Computed values

At the HSE06+rVV10 on r²SCAN+rVV10 geometries level, lone Mg adatom on a suspended h-BN sheet, one layer thick, with a tetravacancy of one N and its three neighbours, its 6 edge atoms replaced by O (remark: the same calculation in r2SCAN+rVV10 missed its lab check) shows an adsorption energy at the most stable site, relative to the isolated atom (positive = bound) of 0.23 eV and a ΔE at the most stable site, relative to an adatom on the defect-free sheet of -0.07 eV.
According to PBEsol on rescaled r²SCAN geometries, the C-C pair (interstitial C) in Ru (space group P63/mmc) (96-site supercell, 4.28 Å apart, sharing no host neighbours, each C beside 6 Ru) (remark: not checked against measurements; may not be converged with the cell's size; may not be converged with the k-mesh) has an E_bind (> 0 attractive, < 0 repulsive) of 0.027 eV.
At the r²SCAN+rVV10 level, one Sn atom on a free-standing 1H-MoSe₂ monolayer with a top-bottom Se vacancy pair at the closest possible separation (remark: this method missed its lab check) shows an adsorption energy at the most stable site, relative to the isolated atom (positive = bound) of 3.11 eV, an ETS − E_free atom for penetration through the sheet of -0.64 eV, an energy change on moving one Sn atom from the bulk to its most stable site of 0.28 eV, a saddle-point energy for Sn permeation through the sheet, relative to bulk Sn of 2.75 eV, a ΔE at the most stable site, relative to an adatom on the defect-free sheet of -2.00 eV and an energy relative to an adatom on the pristine sheet at the transition state for passing through of 0.48 eV.
At the r²SCAN+rVV10 level, one Ti atom on a free-standing 1H-MoSe₂ monolayer with a top-bottom Se vacancy pair at the closest possible separation (remark: this method missed its lab check) shows an adsorption energy at the most stable site, relative to the isolated atom (positive = bound) of 4.73 eV, an ETS − E_free atom for penetration through the sheet of -2.50 eV, an energy change on moving one Ti atom from the bulk to its most stable site of 0.15 eV, a saddle-point energy for Ti permeation through the sheet, relative to bulk Ti of 2.37 eV, a ΔE at the most stable site, relative to an adatom on the defect-free sheet of -2.75 eV and an energy relative to an adatom on the pristine sheet at the transition state for passing through of -0.52 eV.
According to rev-vdW-DF2, one Ca atom on a free-standing 1H-TaS₂ monolayer with a top-bottom S vacancy pair at the closest possible separation (remark: the same calculation in r2SCAN+rVV10 missed its lab check; a lower state that displaces an atom of the sheet isn't counted) has an adsorption energy at the most stable site, relative to the isolated atom (positive = bound) of 4.36 eV, an energy change on moving one Ca atom from the bulk to its most stable site of -2.49 eV and a ΔE at the most stable site, relative to an adatom on the defect-free sheet of 0.45 eV.
At the RPBE on rescaled r²SCAN geometries level, the Al_Cu-N_i pair in cubic copper (Cu) (space group Fm3̄m) (separated by 4.05 Å, 1 host atom adjacent to both, 6 Cu around N, 108-site supercell) (remark: not checked against measurements) shows an E_bind (> 0 attractive, < 0 repulsive) of 0.018 eV.
At the RPBE on r²SCAN+rVV10 geometries level, one Cs atom on free-standing graphene with a 21.8° tilt boundary of pentagons and heptagons (remark: the same calculation in r2SCAN+rVV10 missed its lab check) shows an adsorption energy at the most stable site, relative to the isolated atom (positive = bound) of 1.59 eV, an ETS − E_free atom for penetration through the sheet of 13.56 eV, a ΔE at the most stable site, relative to an adatom on the defect-free sheet of -0.50 eV and an energy relative to an adatom on the pristine sheet at the transition state for passing through of 14.65 eV.
According to rev-vdW-DF2, one Zr atom on a free-standing 1H-TaS₂ monolayer with a top-bottom S vacancy pair at the closest possible separation (remark: the same calculation in r2SCAN+rVV10 missed its lab check) has an adsorption energy at the most stable site, relative to the isolated atom (positive = bound) of 7.28 eV, an ETS − E_free atom for penetration through the sheet of -4.70 eV, an energy change on moving one Zr atom from the bulk to its most stable site of -0.93 eV, a saddle-point energy for Zr permeation through the sheet, relative to bulk Zr of 1.65 eV, a ΔE at the most stable site, relative to an adatom on the defect-free sheet of 0.19 eV and an energy relative to an adatom on the pristine sheet at the transition state for passing through of 2.77 eV.
At the rev-vdW-DF2 on r²SCAN+rVV10 geometries level, W adatom on free-standing single-layer 1H-MoS₂ containing three empty S columns about one ring (remark: the same calculation in r2SCAN+rVV10 missed its lab check; a lower state that displaces an atom of the sheet isn't counted) shows an adsorption energy at the most stable site, relative to the isolated atom (positive = bound) of 7.90 eV and a ΔE at the most stable site, relative to an adatom on the defect-free sheet of -5.76 eV.
According to RPBE on rev-vdW-DF2 geometries, one Li atom on free-standing monolayer 1H-TaS2 with one S vacancy in the upper face (remark: the same calculation in r2SCAN+rVV10 missed its lab check) has an adsorption energy at the most stable site, relative to the isolated atom (positive = bound) of 3.04 eV, an ETS − E_free atom for penetration through the sheet of 0.73 eV, a ΔE at the most stable site, relative to an adatom on the defect-free sheet of 0.22 eV and an energy relative to an adatom on the pristine sheet at the transition state for passing through of 4.00 eV.
According to PBEsol on rescaled r²SCAN geometries, the Ti-C pair (Ti on Mo's site and interstitial C) in Mo (space group Im-3m) (108-site supercell, 2.19 Å apart, sharing 4 host neighbours, C beside 5 Mo) (remark: not checked against measurements; the interaction reaches far, so further shells and periodic images may matter) has an E_bind (> 0 attractive, < 0 repulsive) of 0.187 eV.
According to r²SCAN+rVV10, one Au atom on substrate-free monolayer 1H-WS₂ with one vacant W site (remark: this method missed its lab check) has an adsorption energy at the most stable site, relative to the isolated atom (positive = bound) of 3.70 eV, an energy change on moving one Au atom from the bulk to its most stable site of 0.12 eV and a ΔE at the most stable site, relative to an adatom on the defect-free sheet of -2.73 eV.
According to rev-vdW-DF2 on r²SCAN+rVV10 geometries, one Ta atom on free-standing pristine monolayer 1H-WSe2 (remark: the same calculation in r2SCAN+rVV10 missed its lab check; a lower state that displaces an atom of the sheet isn't counted) has an adsorption energy at the most stable site, relative to the isolated atom (positive = bound) of 2.76 eV.
At the r²SCAN+rVV10 on rev-vdW-DF2 geometries level, one Li atom on a free-standing 1H-NbS₂ monolayer with a top-bottom S vacancy pair at the closest possible separation (remark: this method missed its lab check; noisy, as this method makes the sheet falsely magnetic; a lower state that displaces an atom of the sheet isn't counted; a site away from the opening is lower) shows an adsorption energy at the most stable site, relative to the isolated atom (positive = bound) of 3.65 eV and a ΔE at the most stable site, relative to an adatom on the defect-free sheet of 0.01 eV.
According to r²SCAN+rVV10, one K atom on free-standing monolayer 1T-TiS2 with one S vacancy in the upper face (remark: this method missed its lab check) has an adsorption energy at the most stable site, relative to the isolated atom (positive = bound) of 3.40 eV, an ETS − E_free atom for penetration through the sheet of 1.42 eV, an energy change on moving one K atom from the bulk to its most stable site of -2.48 eV, a saddle-point energy for K permeation through the sheet, relative to bulk K of 2.34 eV, a ΔE at the most stable site, relative to an adatom on the defect-free sheet of 0.05 eV and an energy relative to an adatom on the pristine sheet at the transition state for passing through of 4.87 eV.
At the r²SCAN+rVV10 level, single K atom on S-deficient freestanding monolayer 1T-SnS₂, one S atom removed from the top surface (remark: this method missed its lab check) shows an adsorption energy at the most stable site, relative to the isolated atom (positive = bound) of 3.11 eV, an ETS − E_free atom for penetration through the sheet of -0.59 eV, an energy change on moving one K atom from the bulk to its most stable site of -2.19 eV, a saddle-point energy for K permeation through the sheet, relative to bulk K of 0.33 eV, a ΔE at the most stable site, relative to an adatom on the defect-free sheet of -0.37 eV and an energy relative to an adatom on the pristine sheet at the transition state for passing through of 2.16 eV.
At the rev-vdW-DF2 on r²SCAN+rVV10 geometries level, single Nb adatom on a free-standing pristine 1H-MoSe₂ monolayer (remark: the same calculation in r2SCAN+rVV10 missed its lab check; a lower state that displaces an atom of the sheet isn't counted) shows an adsorption energy at the most stable site, relative to the isolated atom (positive = bound) of 3.78 eV.
At the rev-vdW-DF2 on r²SCAN+rVV10 geometries level, one Mg atom on free-standing monolayer 1T-HfS2 with two S vacancies, one in each face and as close as they can be (remark: the same calculation in r2SCAN+rVV10 missed its lab check) shows an adsorption energy at the most stable site, relative to the isolated atom (positive = bound) of 1.38 eV, an ETS − E_free atom for penetration through the sheet of 0.34 eV, a ΔE at the most stable site, relative to an adatom on the defect-free sheet of -0.11 eV and an energy relative to an adatom on the pristine sheet at the transition state for passing through of 1.62 eV.
At the PBEsol on rescaled r²SCAN geometries level, the C_i-O_Ir defect pair (O off-center) in cubic iridium (Ir) (space group Fm3̄m) (108-site cell, pair separation 5.16 Å, no common host neighbours, C with 6 and O with 3 Ir neighbours) (remark: not checked against measurements; may include binding to the vacancy beside O; the interaction reaches far, so further shells and periodic images may matter) shows an E_bind (> 0 attractive, < 0 repulsive) of 0.100 eV.
According to rev-vdW-DF2 on r²SCAN+rVV10 geometries, single Ga atom on freestanding graphene with a H-terminated four-atom hole (one C and its three neighbours), one H on each of 6 rim atoms (remark: the same calculation in r2SCAN+rVV10 missed its lab check) has an adsorption energy at the most stable site, relative to the isolated atom (positive = bound) of 1.89 eV, an ETS − E_free atom for penetration through the sheet of -0.31 eV, a ΔE at the most stable site, relative to an adatom on the defect-free sheet of -0.87 eV and an energy relative to an adatom on the pristine sheet at the transition state for passing through of 0.71 eV.
At the r²SCAN+rVV10 level, single Al atom on S-deficient freestanding monolayer 1T-PtS₂, one S atom removed from the top surface (remark: this method missed its lab check; a lower state that displaces an atom of the sheet isn't counted) shows an adsorption energy at the most stable site, relative to the isolated atom (positive = bound) of 4.17 eV, an energy change on moving one Al atom from the bulk to its most stable site of -0.43 eV and a ΔE at the most stable site, relative to an adatom on the defect-free sheet of -2.33 eV.
According to RPBE on r²SCAN+rVV10 geometries, an Nb adatom on suspended graphene with a V4 vacancy (a C atom plus its three nearest neighbours) (remark: the same calculation in r2SCAN+rVV10 missed its lab check) has an adsorption energy at the most stable site, relative to the isolated atom (positive = bound) of 4.93 eV and a ΔE at the most stable site, relative to an adatom on the defect-free sheet of -4.20 eV.
At the HSE06+rVV10 on r²SCAN+rVV10 geometries level, one palladium atom on an unsupported, defect-free monolayer of 1T-PtSe₂ (remark: the same calculation in r2SCAN+rVV10 missed its lab check) shows an adsorption energy at the most stable site, relative to the isolated atom (positive = bound) of 2.20 eV.
At the r²SCAN+rVV10 level, an isolated Au atom on suspended defect-free single-layer 2H-WSe₂, strained 6% biaxially in tension (remark: this method missed its lab check) shows an adsorption energy at the most stable site, relative to the isolated atom (positive = bound) of 1.00 eV, an ETS − E_free atom for penetration through the sheet of 0.18 eV, an energy change on moving one Au atom from the bulk to its most stable site of 2.82 eV and a saddle-point energy for Au permeation through the sheet, relative to bulk Au of 3.99 eV.
According to r²SCAN+rVV10, one Cr atom on substrate-free monolayer 1H-MoSe₂ with one vacant Mo site (remark: this method missed its lab check) has an adsorption energy at the most stable site, relative to the isolated atom (positive = bound) of 8.89 eV, an energy change on moving one Cr atom from the bulk to its most stable site of -5.14 eV and a ΔE at the most stable site, relative to an adatom on the defect-free sheet of -7.73 eV.
At the r²SCAN level, the N_i-S_Al defect pair (S off-center) in cubic aluminium (Al) (space group Fm3̄m) (108-site supercell, pair separation 3.49 Å, 1 common host neighbor, N coordinated by 4 Al and S by 3 Al) (remark: not checked against measurements; may include binding to the vacancy beside S) shows an E_bind (> 0 attractive, < 0 repulsive) of 0.148 eV.
At the RPBE on r²SCAN+rVV10 geometries level, Au adatom on freestanding O-doped divacancy graphene with 4 O atoms substituted at the vacancy edge (remark: the same calculation in r2SCAN+rVV10 missed its lab check) shows an adsorption energy at the most stable site, relative to the isolated atom (positive = bound) of 0.46 eV, an ETS − E_free atom for penetration through the sheet of 1.63 eV, a ΔE at the most stable site, relative to an adatom on the defect-free sheet of -0.67 eV and an energy relative to an adatom on the pristine sheet at the transition state for passing through of 1.42 eV.
At the r²SCAN+rVV10 level, one Bi atom on free-standing monolayer 1H-MoTe2 with one Te vacancy in the upper face (remark: this method missed its lab check) shows an adsorption energy at the most stable site, relative to the isolated atom (positive = bound) of 3.62 eV, an ETS − E_free atom for penetration through the sheet of 2.13 eV, an energy change on moving one Bi atom from the bulk to its most stable site of -1.07 eV, a saddle-point energy for Bi permeation through the sheet, relative to bulk Bi of 4.67 eV, a ΔE at the most stable site, relative to an adatom on the defect-free sheet of -3.24 eV and an energy relative to an adatom on the pristine sheet at the transition state for passing through of 2.50 eV.
According to HSE06+rVV10 on r²SCAN+rVV10 geometries, one K atom on a free-standing 1H-WSe₂ monolayer with a top-bottom Se vacancy pair at the closest possible separation (remark: the same calculation in r2SCAN+rVV10 missed its lab check) has an adsorption energy at the most stable site, relative to the isolated atom (positive = bound) of 2.41 eV and a ΔE at the most stable site, relative to an adatom on the defect-free sheet of -1.27 eV.
According to HSE06+rVV10 on r²SCAN+rVV10 geometries, one Cr atom on free-standing pristine monolayer 1H-WSe2 (remark: the same calculation in r2SCAN+rVV10 missed its lab check) has an adsorption energy at the most stable site, relative to the isolated atom (positive = bound) of 0.75 eV and an ETS − E_free atom for penetration through the sheet of 2.10 eV.
At the rev-vdW-DF2 on r²SCAN+rVV10 geometries level, single Ir atom on S-deficient freestanding monolayer GaS, one S atom removed from the top surface (remark: the same calculation in r2SCAN+rVV10 missed its lab check) shows an adsorption energy at the most stable site, relative to the isolated atom (positive = bound) of 7.61 eV and a ΔE at the most stable site, relative to an adatom on the defect-free sheet of -3.96 eV.
At the HSE06+rVV10 on r²SCAN+rVV10 geometries level, one Co atom on free-standing pristine monolayer 1H-WSe2, at 2% biaxial tension (remark: the same calculation in r2SCAN+rVV10 missed its lab check) shows an adsorption energy at the most stable site, relative to the isolated atom (positive = bound) of 1.17 eV and an ETS − E_free atom for penetration through the sheet of -0.08 eV.